First-principles data

## YCo4Ge6 (space group I-42m)
r2SCAN meta-GGA results
mass per unit volume: 7.64 g/cm3
energy relative to competing phases: 18 meV/atom
atomization energy per atom: 4.48 eV/atom
total DOS at the Fermi energy: 0.40 per eV per atom